Computed values

Task: estimate the PBEsol, with HSE06's band energies result for AgZn2AlO4 in I-42m.
Answer: weighted electron mobility μ(m*_DOS/me)^(3/2) 27 cm²/Vs and electron mobility μn parallel to c (tetragonal, trigonal or hexagonal symmetry) 150 cm²/Vs

Q: What does r2SCAN+rVV10 give for Ba8Rh2H in C2/m?
A: The shear elastic modulus is 5 GPa and the E is 14 GPa.

Q: What does r2SCAN meta-GGA give for TaNb3Ga2C2 in P3m1?
A: The total magnetic moment per atom is 0.0 μB/atom.

Q: What does r2SCAN with independent particles and HSE06's gap give for CaZrGeO5 in P-1?
A: The Abbe number is 44.0, the variation of the optical absorption onset with polarisation is 0.62 eV, the ε∞ (IPA) is 3.43, the maximum theoretical power conversion efficiency (PCE) of a solar absorber layer 500 nm thick is 0.0 % and the α at λ = 589 nm is 0.00 per μm.